First-principles data

We ran optB88-vdW//rev-vdW-DF2 on Al(CH₃)ClI* → Al(CH₃)Cl* + I* on the Al-terminated D0₂₃ ZrAl₃(110) surface (remark: this method puts whole depositions too far uphill) and found that its reaction energy relative to isolated adsorbed species, without coadsorbate interactions is -0.16 eV.
When ferroelectric orthorhombic ZrO₂ (space group Pca21) with 1.56% of the anion sites occupied by N and 1.56% by H (fully relaxed Zr₃₂O₆₂NH supercell, single-domain, x_1 along the long axis and x_3 along P, with P referenced to fluorite) is calculated with HSE (remark: not checked against measurements), the C44 is 87 GPa, the C55 is 83 GPa and the C66 is 119 GPa.
We ran r2SCAN+rVV10 on a free-standing (001) film of 6 cation layers cut from antipolar orthorhombic (Pbca) HfO2 (indexed on a 10.0 × 5.2 × 5.0 Å cell, bare, doped with 1 Si for Hf per 52 Å² cell, dopants in the middle layers) (remark: not checked against measurements) and found that its reaction energy for Si doping from alpha-cristobalite, expelling monoclinic-phase HfO₂ is 2.181 eV per Si and its magnitude of the dopant-induced change in the vacuum potential step across the slab is 0.08 eV.
We ran rev-vdW-DF2 on the reaction Ni(EtCp)2(g) + 3/2 AlI3(g) → NiAl(s) + 1/2 AlI(g) + 7 C2H2(g) + 4 HI(g) (remark: this method missed its lab check, putting depositions too far uphill) and found that its electronic energy of reaction is 19.41 eV, its free energy change of the reaction at 200 °C, 1 bar of each gas is 11.61 eV, its free energy change of the reaction at 300 °C, 1 bar of each gas is 10.22 eV and its free energy change of the reaction at 400 °C, 1 bar of each gas is 8.83 eV.
When Sc on Al's site next to Ti on Al's site in wurtzite AlN in P63mc (charge -1, spin 1, about Cs symmetry, nucleus: Al with 4 N at 1.84 to 1.90 Å, 3.16 Å from the atom with the most spin, mean of 2 alike) is calculated with HSE, the aluminum-27 nuclear quadrupole coupling eQV_zz/h is -3.58 MHz, the quadrupole asymmetry parameter is 0.57, the net unpaired spin inside the atomic Voronoi polyhedron is 0.006 electrons, the l = 0 projected spin population in the atom's PAW sphere is 0.001 electrons and the atomic p spin population ρ_p (PAW sphere) is 0.002 electrons.
We ran r2SCAN-D4//ωB97X-D3(BJ) on the gas-phase dissociation V(OH)(OEt)3 → V(OH)(OEt)2 + OEt (remark: not checked against measurements; a structure keeps a stray imaginary mode) and found that its bond strength (BDE, 0 K) is 3.66 eV.
When a C atom (in C2H6N; bonded to 3 H and N; one of 2 alike) of the adsorbed product of the step ZrCp(NMe2)3 → Zr(C5H5)(NMe2)2* + NMe2* on bare monoclinic HfO2(-111) (coverage 0.76 per nm²) is calculated with PBEsol ΔSCF on r2SCAN+rVV10 geometries (remark: not checked against measurements; the product may have lower forms), the C 1s core-level shift relative to C bonded to 3 H and N in gas-phase ZrCp(NMe2)3 is -0.51 eV.
When the reactant complex of the gas-phase ligand exchange Pt(CH2CHCH2)2 + AlH3 → PtH(CH2CHCH2) + AlH2(CH2CHCH2) (singlet) is calculated with ωB97X-D3(BJ), the S_rel (298 K, 1 bar, separated reactants as zero) is -147.5 J/(mol K), the r(Pt–Al) for the extra bond linking the two reactants is 2.65 angstrom, the Mayer bond order for the additional inter-reactant Pt-Al bond is 0.39 and the Hirshfeld fragment charge (first reactant) is 0.37 e.
When a Zn atom (bonded to 4 O; 2.63 Å from the defect) at interstitial H (charge +1; as a hydroxyl; nearest metals Ga at 2.4 Å, Zn at 2.6 Å, In at 3.0 Å, Ga at 3.1 Å and Zn at 3.3 Å) in amorphous multicomponent oxide with In, Ga and Zn cations in a mole ratio of 1:3:2 is calculated with r²SCAN (remark: such values missed their lab check; a learned potential made the glass), the QCC C_Q for Zn-67 is 14.5 MHz and the η (EFG) is 0.47.
When Ga on Al's site next to a vacancy of O in θ-Al2O3 in C2/m (charge -1, spin 1/2, on the Al site with 4 O at a mean 1.77 Å and the O site with 3 Al at a mean 1.79 Å, about C1 symmetry, nucleus: O with 2 Al at 1.80 to 1.84 Å and 1 Ga at 1.91 Å, 4.36 Å from the atom with the most spin) is calculated with r2SCAN on HSE06 geometries, the C_Q(¹⁷O) is 2.49 MHz and the net unpaired spin inside the atomic Voronoi polyhedron is 0.042 electrons.
When H diffusion along the coincidence interface of Rh(111) with TiN(001) (16:11 lattice match, 4.3° rotation, strains of 2.4% and -0.8% in TiN) is calculated with r²SCAN (remark: this method missed its lab check; an idealized interface), the sum of migration energy along [1̄01] and any defect formation energy is 0.26 eV, the sum of migration energy along [12̄1] and any defect formation energy is 0.26 eV, the minimum activation energy over directions, referenced to bulk diffusion is -0.11 eV and the activation enthalpy of s·δ·D_gb relative to volume diffusion, lowest-energy direction is -0.35 eV.
When the recoil ejection of Co from the surface of clean Co(0001) (θ = 50° from the outward normal, φ random over open azimuths, highest atom Co with 9 Co-Co surface bonds, E_R = 8.514 eV, 0.63 nm² cell, T = 0 K, one trajectory) is calculated with r2SCAN molecular dynamics, the kinetic energy of the cobalt atom's motion normal to the surface at 15.34 fs into the trajectory is 3.32 eV, the kinetic energy of the cobalt atom's motion normal to the surface at 31.28 fs into the trajectory is 4.08 eV, the kinetic energy of the cobalt atom's motion normal to the surface at 43.98 fs into the trajectory is 4.21 eV, the kinetic energy of the cobalt atom's motion normal to the surface at 57.28 fs into the trajectory is 3.50 eV, the kinetic energy of the cobalt atom's motion normal to the surface at 74.25 fs into the trajectory is 2.48 eV and the kinetic energy of the cobalt atom's motion normal to the surface at 93.28 fs into the trajectory is 1.64 eV.
When Al replacing Ni in Ni₃Si (trinickel silicide) in Pm3̄m is calculated with r²SCAN, the Bader charge on Al is 2.21 e, the atomic magnetic moment of aluminum is 0 μ_B, the relaxation volume ΔV_rel is 3.4 Å3, the nearest Al–Ni separation is 2.42 angstrom and the nearest Al–Si separation is 2.59 angstrom.
When ZnEt2 adsorbed on bare WC(0001), ending in W (coverage 1.14 per nm², reacted: split into ZnC2H5 (on W) and C2H5 (on W), 1 Zn-C bond opened) is calculated with rev-vdW-DF2 (remark: the same calculation in r2SCAN+rVV10 missed its lab check; other products may be lower), the reactive adsorption energy from the gas (negative if exothermic) is -2.95 eV.
When Ni in Fm-3m (in tension along [100], other stresses relaxed) is calculated with GGA-PBEsol (remark: past the first instability in PBEsol), the elastic strain energy per atom under a tensile strain of 30% is 436.6 meV atom⁻¹, the elastic strain energy per atom under a tensile strain of 32.5% is 494.6 meV atom⁻¹, the elastic strain energy per atom under a tensile strain of 35% is 553.2 meV atom⁻¹, the elastic strain energy per atom under a tensile strain of 37.5% is 612.0 meV atom⁻¹, the elastic strain energy per atom under a tensile strain of 40% is 670.5 meV atom⁻¹ and the elastic strain energy per atom under a tensile strain of 42.5% is 728.3 meV atom⁻¹.
When S replacing N neighboring Fe replacing Ga in GaN (gallium nitride) (charge 0, spin 2, about Cs symmetry, nucleus: Ga with 4 N at 1.90 to 1.97 Å, 3.27 Å from the atom with the most spin, mean of 2 alike) is calculated with HSE, the C_Q(⁶⁹Ga) is -14.1 MHz, the quadrupole asymmetry parameter is 0.54, the net unpaired spin inside the atomic Voronoi polyhedron is 0.005 electrons, the l = 0 projected spin population in the atom's PAW sphere is 0.002 electrons, the atomic p spin population ρ_p (PAW sphere) is 0.002 electrons and the d-projected spin magnetization within the atom's PAW sphere is 0.002 electrons.
We ran HISS on Ru replacing Si in zinc-blende silicon carbide (total magnetization (μB): 1 for q = +1, 0 for q = 0) (remark: from an extrapolated curve; such barriers missed their lab check, and real ones can be far lower) and found that its classical activation energy for hole capture at charge 0, from the CC diagram is 0.59 eV.
When an O atom (bonded to 2 In and 2 Zn; 3.34 Å from the defect) at interstitial H (charge +1; as a hydroxyl; nearest metals Zn at 2.2 Å, Zn at 2.4 Å, Zn at 2.5 Å, Zn at 2.6 Å and Zn at 3.0 Å) in In-Zn-O in the amorphous phase (In:Zn at. ratio 1:5) is calculated with HSE06 on r2SCAN geometries (remark: such values missed their lab check; a learned potential made the glass; includes a lasting rearrangement of the glass), the C_Q(¹⁷O) is -2.48 MHz.
When Rh replacing Hf in HfZrO₄ (HZO) in Pc (net spin moment: 1 μB for charge -4, 0 μB for charge -5, metastable defect configuration for charge -5) is calculated with r²SCAN (remark: it has rearranged away from the named sites; one charge is never the lowest (negative U); the host also self-traps holes; such energies were too low in their lab check), the photon energy of vertical emission on hole capture at charge -5, if radiative is 3.14 eV.
When Ag replacing Al in GaAlSb₂ in P4̄m2 (ordered alloy) is calculated with HSE, the d_NN(Ag–Sb) at q = -1 is 2.67 angstrom, the silver displacement from the lattice site in the -1 charge state is 0.01 angstrom, the d_NN(Ag–Sb) at q = -2 is 2.67 angstrom and the silver displacement from the lattice site in the -2 charge state is 0.01 angstrom.
We ran r2SCAN on r2SCAN+rVV10 geometries on Ti-doped 2H-MoS₂ (P63/mmc) with 2% of Mo sites substituted (3.7×10²⁰ cm⁻³) (non-SOC calculation, bulk layered phase, ordered array of charge-neutral dopants, undoped lattice constants from r2SCAN+rVV10) (remark: not checked against measurements; its carriers just fill a band of the ordered array, and might be free in a random alloy) and found that its dopant-induced shift of the lowest CBM sublevel is 0.023 eV, its spectral weight of the lowest level of the split conduction band edge is 89 %, its E(2nd-lowest split CBM level, doped) − E_CBM(undoped) is 0.069 eV and its spectral weight of the second-lowest sublevel of the split CBM is 8 %.
We ran r²SCAN on Cl_O in amorphous In-Ga-Zn-O (In:Ga:Zn = 3:1:1) (averaged over sites, E_F = CBM, ½Cl₂ and ½O₂ references) (remark: a learned potential made the glass; not checked against measurements; some sites trap no further electrons) and found that its E_form, charge state +1 is 1.08 eV.
When CH₂CC(O)O(ads) → CHCC(O)O(ads) + H(ads) on the Ir(100) surface is calculated with RPBE//rev-vdW-DF2, the activation energy from the adsorbed reactant is 0.53 eV.
We ran HSE06 on r2SCAN geometries on an O atom (bonded to 3 Ga; 3.83 Å from the defect) at an O vacancy holding one H (charge +1; as H on metal; the missing O was bonded to 3 Ga; nearest metals Ga at 1.6 Å, Ga at 1.9 Å, Ga at 3.0 Å, Ga at 3.2 Å and Ga at 3.6 Å) in Ga-Zn-O in the amorphous phase (Ga:Zn at. ratio 5:1) (remark: such values missed their lab check; a learned potential made the glass; includes a lasting rearrangement of the glass) and found that its C_Q(¹⁷O) is 6.29 MHz.
We ran r²SCAN on an interstitial H atom neighboring interstitial C in C (carbon) in Fd3̄m (total magnetization (μB): 1 for q = 0, 0 for q = -1) and found that its total mass-weighted distortion ΔQ (0/-1) is 0.24 amu^½ Å and its maximum displacement of any atom between the q = 0 and q = -1 geometries is 0.02 angstrom.
We ran r²SCAN on a Zn atom (bonded to 5 O at 1.98 to 2.16 Å) in amorphous multicomponent oxide with In, Ga and Zn cations in a mole ratio of 1:2:1 (quenched, defect-free, sample ID 5) (remark: such values missed their lab check; a learned potential made the glass) and found that its QCC C_Q for Zn-67 is -13.0 MHz and its η (EFG) is 0.62.
We ran HSE06 on r2SCAN geometries on an O atom (of a hydroxyl; neighbours Zn at 2.01 Å (which has 4 O), Zn at 2.05 Å (4 O), In at 2.42 Å (5 O); H at 0.997 Å; 1.0 Å from the defect) at an O vacancy holding two H (charge +2; as one H on metal and a hydroxyl; the missing O was bonded to 2 In and 2 Zn; nearest metals In at 2.1 Å, In at 2.2 Å, Zn at 2.6 Å, Zn at 3.1 Å and Zn at 3.2 Å) in amorphous multicomponent oxide with In, Ga and Zn cations in a mole ratio of 2:1:3 (remark: such values missed their lab check; a learned potential made the glass) and found that its C_Q(¹⁷O) is -4.27 MHz and its η (EFG) is 0.28.
We ran TASK on r2SCAN geometries on SnO2 (P42/mnm) with As on 2.08% of the Sn sites (5.7×10²⁰ cm⁻³) (periodic array of neutral dopants, at the undoped r2SCAN lattice, no spin-orbit coupling) (remark: the same calculation in HSE06 missed its lab check) and found that its Fermi level with the valence band maximum set to zero is 3.197 eV, its increase in the optical gap ΔE_g,opt is 0.672 eV, its electron optical effective mass is 0.386 m0 and its plasma energy E_p without background dielectric screening is 1.43 eV.
We ran HSE on C-site O near the boundary between SiO₂ and polar-face 4H-SiC (3.6 Å into 4H-SiC from interface 2 (C face, (0001̄), 4H-SiC/SiO₂), site bonded to 4 Si) (remark: one site in one model; this method missed its lab check; includes rebonding) and found that its mass-weighted distortion ΔQ (+2/0) is 7.3 amu^½ Å.
We ran r²SCAN on an interstitial H atom neighboring C replacing As in cubic boron arsenide (charge -1, C3v symmetry, local vibrational mode: the 2nd highest of 7 found about its light atoms, a bend or wag of H across its bond to B, 2-fold degenerate) (remark: further local modes may be missing) and found that its mode kinetic energy fraction on the defect H is 0.83 and its kinetic energy distribution (KED) fraction for one boron atom 1.21 Å from the defect's hydrogen is 0.15.
When the polar Pca2₁ phase of Hf₀.₅Zr₀.₅O₂ with 12.5 cat.% Ti (in-plane lattice fixed to the polar phase's (001) plane at +2% biaxial strain, most stable orientation of this phase, one Hf₁₄Zr₁₄Ti₄O₆₄ special quasirandom structure) is calculated with HSE06 on r2SCAN+rVV10 geometries (remark: not checked against measurements), the calculated bandgap (counting any defect levels) is 4.68 eV.
When an O atom (bonded to 2 In and 1 Ga; 3.26 Å from the defect) at an O vacancy holding one H (charge +1; as H on metal; the missing O was bonded to 3 In and 1 Ga; nearest metals In at 2.3 Å, In at 2.4 Å, Ga at 2.4 Å, In at 2.5 Å and Ga at 2.8 Å) in amorphous In-Ga-Zn oxide (In:Ga:Zn = 2:3:1) is calculated with HSE06 on r2SCAN geometries (remark: such values missed their lab check; a learned potential made the glass), the C_Q(¹⁷O) is 5.36 MHz.